Compound; Symmetry; System; Method; Remark; HSE06 migration barrier of interstitial Cu along the lowest-energy path [eV]
SrTi(BO3)2; R-3; -; a search for hops corrected in HSE06 (with a learned potential, which alone relaxed some or all structures); -; 0.06
α-thorium(IV) silicate; -; -; HSE06 (on a learned potential's structures, which DFT didn't relax again where its forces were small, with any size correction from that potential's own relaxations, and in HSE06's lattice); -; 0.1
M'-yttrium orthotantalate; -; -; HSE06 (on a learned potential's structures, which DFT didn't relax again where its forces were small, with any size correction from that potential's own relaxations, and in HSE06's lattice); -; 0.594
NiWO4; P2/c; -; a search for hops corrected in HSE06 (with a learned potential, which alone relaxed some or all structures); -; 0.307
ZrSnO3; R-3; -; a search for hops corrected in HSE06 (with a learned potential, which alone relaxed some or all structures); -; 0.931
BiNbO4; P-1; -; HSE06 (on a learned potential's structures, which DFT didn't relax again where its forces were small, with any size correction from that potential's own relaxations, and in HSE06's lattice); -; 0.449
TiGeO4; Cmmm; ion: Cu, by: interstitial, directions: 1; a search for hops corrected in HSE06 (with a learned potential, which alone relaxed some or all structures); here with no correction for the supercell's size; 0.191
Y2Ge2O7; P43212; ion: Cu, by: interstitial, directions: 1; a search for hops corrected in HSE06 (with a learned potential, which alone relaxed some or all structures); -; 1.296